Calculated properties

When Sb at an Ta site in a-Ta4N5 (averaged over sites) is calculated with DFT (r2SCAN) (remark: not checked against measurements; a learned potential made the glass; other atoms move most in some hops; some hops don't start from their lowest state; sites were chosen for an easy hop of the host's atom), the jump barrier into an adjacent tantalum vacancy is 0.84 eV.
We ran hybrid DFT (HSE06) on a complex of H at an interstitial site and a Sc dopant on an Al site (H(i)–Sc(Al)) in 2H-AlN (charge 0, spin 1/2, about Cs symmetry, nucleus: N with 4 Al at 1.88 to 1.91 Å, 2.33 Å from the atom with the most spin) (remark: this charge is never the stable one) and found that its ¹⁴N A-tensor eigenvalue of smallest magnitude is 4.47 MHz, its intermediate-magnitude principal value of the ¹⁴N hyperfine tensor is 4.53 MHz, its principal ¹⁴N hyperfine coupling constant of largest magnitude is 13.7 MHz and its core contribution to A_iso(¹⁴N) is -2.76 MHz.
We ran r2SCAN+rVV10 on a free-standing (112) film of 8 cation layers cut from tetragonal (P42/nmc) Hf0.5Zr0.5O2 (indexed on a 3.6 × 3.6 × 5.2 Å cell, Hf and Zr in alternate planes, with 1 × (O replaced by 2 Cl) on each face per 37 Å² cell) (remark: not checked against measurements; it may have no barrier to the lower form; only metastable; the k-mesh can miss a band edge) and found that its EEA from the bulk CB edge on the high-vacuum-level side of the film is 4.50 eV and its electron affinity from the bulk CBM at the surface with the lower vacuum level is 4.39 eV.
When the recoil ejection of H3O from the surface of SiO2(101) (α-cristobalite) with 4.9 single silanols/nm², post-modified with 2.5 HCl/nm² (kick along the outward normal to the group H3O as a whole, which has no covalent bonds to the surface and whose O lies 0.99 Å below the highest atom, 1.63 nm² cell at 0 K, one trajectory after a recoil of 1.678 eV, the departing fragment being the kicked atoms with any ligands that hung on them, less any that have broken away) is calculated with r2SCAN molecular dynamics (remark: may be off, as the trajectory didn't conserve energy well), the restoring force on the departing fragment at 119.89 fs is 1.46 eV/Å, the restoring force on the departing fragment at 146.65 fs is 1.66 eV/Å, the restoring force on the departing fragment at 179.56 fs is -2.42 eV/Å and the restoring force on the departing fragment at 223.36 fs is 2.13 eV/Å.
When cyclo[CH(SiH3)CHCHCHCH] adsorbed on Si-terminated Mo5Si3(110) is calculated with rev-vdW-DF2 (remark: this method missed its lab check; some starts fell apart, so it may be short-lived), the E_ads (negative if bound) is -1.77 eV and the formation energy relative to SiH4(g), CH4(g) and H2(g) is 4.22 eV.
When SiGe (F-43m) at a substitutional Be doping level of 3.7×10²⁰ cm⁻³ (Si-site dopant fraction x = 1.56%) (neutral dopants arranged periodically in an ordered alloy, fixed undoped r2SCAN cell, without spin-orbit interaction) is calculated with LAK on r2SCAN geometries (remark: not checked against measurements), the Fermi level depth below the valence band maximum (undoped host, rigid-band approximation, same hole concentration) is 0.289 eV and the N(EF) of the undoped host with rigid bands at the same hole concentration is 4.1e+21 per eV per cm³.
When Fe at the Σ19 (116)[1-10] symmetric tilt grain boundary in bcc Mo (one solute atom per 0.61 nm²) is calculated with RPBE (remark: only its sign in r2SCAN was checked against measurements), the Δ(2γ_int) per solute atom in the Rice-Wang model, solute at its most stable site on either fracture surface (negative = embrittling) is 0.21 eV.
We ran r2SCAN+rVV10 on W on Hf's site beside a vacancy of S in free-standing monolayer 1T-HfS2 (remark: such values missed their lab check) and found that its trap level Et − Ev (2+/1+) is 0.48 eV, its trap depth Ec − Et (2+/1+) is 1.15 eV, its defect level ε(+2/+1) with respect to the vacuum level is -6.23 eV, its trap level Et − Ev (1+/0) is 1.30 eV, its donor ionization energy (1+/0) is 0.32 eV and its defect level ε(+1/0) with respect to the vacuum level is -5.40 eV.
When the reaction Ca* + 2 F* + 2 CO(g) → Ca vacancy + CaF2(CO)2(g) at a top Ca atom (originally bonded to 7 F) on CaF2(111) (1.52 nm² cell) is calculated with rev-vdW-DF2//r2SCAN+rVV10 (remark: not checked against measurements), the overall reaction energy, normalised to the number of atoms removed is 5.22 eV.
We ran RPBE//rev-vdW-DF2 on H2 adsorbed on Al/Ni-terminated NiAl(110) precovered with 14.9 H per nm² (0.94 nm² cell) (remark: the same calculation in rev-vdW-DF2 missed its lab check on clean surfaces) and found that its E_ads (negative if bound) is -0.04 eV and its adsorption energy difference from the bare surface (positive if weaker) is -0.05 eV.
When a Ge•(Si₂Ge) dangling bond near the relaxed Si0.5Ge0.5(001)/SiO2 boundary (0.9 Å into the Si0.5Ge0.5 from interface 1, total charge 0, reaction: Ge-H + H′2 → Ge-H′ + HH′) is calculated with DFT (r2SCAN) (remark: one path at one site in one model; HSE06 and r2SCAN have different tops; the same calculation in HSE06 missed its lab check), the activation barrier in the forward direction is 3.37 eV and the activation energy of the reverse reaction is 3.37 eV.
We ran HISS on a Ni dopant on a Zn site (Ni(Zn)) in sphalerite (ZnS) (M_tot = 2 μ_B at q = 0, M_tot = 1 μ_B at q = -1) (remark: such values missed their lab check) and found that its emission bandwidth at 0 K for electron capture by a center of charge 0 is 0.20 eV and its emission linewidth at 0 K for hole capture by the -1 charge state is 0.21 eV.